Simulation summary

Q: What does r2SCAN+U+rVV10 give for Tl₂VBrCl₅ in Imm2, no. 44?
A: The electron effective mass is 2.90 m0.

Task: estimate the r2SCAN+rVV10 result for Ca₂Ti₂O₅Br₂ in I4/mmm, no. 139.
Answer: hull distance 18 meV/atom, atomization energy per atom 5.99 eV/atom and density ρ 3.75 g/cm3

Task: estimate the r2SCAN meta-GGA result for Pt₆AuSn in P4/mmm, no. 123.
Answer: bulk resistivity times mean free path along the axis where the product is largest 9.33 ×10⁻¹⁶ Ω m²

Q: What does r2SCAN+U+rVV10 give for KMnTiCl₆ in C2/c, no. 15?
A: The magnetic polarization J is 0.29 T.

Task: estimate the r2SCAN shifted to the HSE06 gap result for CaHgP₂O₇ in P-1, no. 2.
Answer: RI at 589 nm (49° from the c axis) 1.76, RI at 589 nm (42° from the c axis) 1.79 and 589 nm refractive index along an indicatrix axis inclined at 8° to b 1.80

Task: estimate the r2SCAN meta-GGA result for Au₄Zn₄Sn in I4/m, no. 87.
Answer: absorption cross section per unit volume of a small sphere in water from 400 to 700 nm 9.2 μm²/μm³ and absorption cross section per unit volume of a small sphere in water from 700 to 1350 nm 1.9 μm²/μm³

Task: estimate the r2SCAN+rVV10 result for the 121Sb Mössbauer spectrum of Rb2MgTlSb2 in Ibam.
Answer: Sb isomer shift δ (vs. InSb) 0.23 mm/s, antimony nuclear quadrupole coupling e²Qq -9.74 mm/s, main component Vzz of the EFG tensor at Sb 22.2 ×10²¹ V/m² and asymmetry parameter η of the Sb EFG tensor 0.48

Task: estimate the r2SCAN meta-GGA result for Y₄AsPSe₂ in P2/m, no. 10.
Answer: real relative permittivity (n² − k²) at 633 nm 2.4 and imaginary part of the relative permittivity at 633 nm 1.3

Task: estimate the r2SCAN+U result for monoclinic cerium tantalate in P2₁/c, no. 14.
Answer: me* at 3° from c 0.64 m0, b-axis electron effective mass 2.7 m0 and effective mass of electrons at an angle of 3° to the normal of the (100) plane 4.0 m0

Task: estimate the r2SCAN meta-GGA result for Y₂In₅Ge in Pmmm, no. 47.
Answer: Y 4d PDOS at EF (states/eV/Y atom) 0.41, In 5s PDOS at EF (states/eV/In atom) 0.096, In 5p PDOS at EF (states/eV/In atom) 0.24, Ge 4s PDOS at EF (states/eV/Ge atom) 0.065 and Ge 4p PDOS at EF (states/eV/Ge atom) 0.27

Task: estimate the r2SCAN meta-GGA result for Nb₅MoRu₂ in I4/mmm, no. 139.
Answer: nearest-neighbour bond length d(Nb–Mo) 2.77 Å, distance between nearest niobium atoms 2.77 Å and nearest-neighbour bond length d(Nb–Ru) 2.77 Å

Task: estimate the HSE06 hybrid DFT result for Tl₃BrCl₂ in Immm, no. 71.
Answer: theoretical band gap 2.87 eV

Q: What does r2SCAN meta-GGA give for MgIn₁₂Sn₃ in P4/mmm, no. 123?
A: The DOS at EF is 0.44 per eV per atom.

Task: estimate the r2SCAN meta-GGA result for Ca₂Ir₃Ge₅ in Ibam, no. 72.
Answer: nearest-neighbour bond length d(Ir–Ge) 2.39 Å and nearest-neighbour bond length d(Ca–Ge) 3.02 Å

Q: What does r2SCAN meta-GGA give for Pr₂ZnGeO₆ in R-3, no. 148?
A: The electron effective mass is 0.52 m0.

Task: estimate the r2SCAN+rVV10 result for InNpBr4 in C2/c.
Answer: net magnetization 0.67 μB per atom

Task: estimate the r2SCAN+rVV10 result for Y₃GaS in P2₁/m, no. 11.
Answer: net magnetization 0.00 μB per atom

Task: estimate the r2SCAN+rVV10 result for Cs3HIBr in P21/m.
Answer: hull distance 42 meV/atom, atomization energy per atom 2.61 eV/atom, density ρ 3.93 g/cm3 and SOC-corrected formation energy -1.340 eV/atom

Q: What does r2SCAN meta-GGA give for Y₈GaP₃Se₄ in R-3m, no. 166 (remark: metallic, and in good metals electrons carry most of the heat)?
A: The bulk modulus divided by modulus of rigidity is 1.50, the longitudinal sound velocity vL is 5.38 km s⁻¹, the transverse elastic wave velocity vt is 3.20 km s⁻¹, the average acoustic velocity is 3.54 km s⁻¹, the Debye temperature θD is 366 K and the minimal lattice thermal conductivity (k_min) is 0.79 W/(m K).

Task: estimate the r2SCAN shifted to the HSE06 gap result for Ca₂ScAlS₅ in Cmc2₁, no. 36.
Answer: refractive index in the long-wavelength limit 2.32, high-frequency dielectric constant ε∞ 5.38, RI at 589 nm 2.43, optical anisotropy Δn in the long-wavelength limit 0.020, optical birefringence at 589 nm 0.028 and Abbe number 15

Q: What does r2SCAN+rVV10 give for GaHf₂Te₄ in C2/m, no. 12?
A: The cell volume per atom is 30.4 Å³/atom.

Q: What does r2SCAN+U give for Sr₂ZnFeO₆ in Fm-3m, no. 225?
A: The DOS at EF is 0.45 per eV per atom.

Task: estimate the r2SCAN+U result for MgVF6 in C2.
Answer: 3d orbital population per V atom (occupied states) 2.7, occupied V 3d band centre relative to the VBM -4.21 eV, 2p orbital population per F atom (occupied states) 5.6 and occupied F 2p band centre relative to the VBM -4.16 eV

Q: What does r2SCAN meta-GGA give for Mn₆Ga₅ in P6₃/mmc, no. 194?
A: The nearest-neighbour bond length d(Mn–Ga) is 2.58 Å.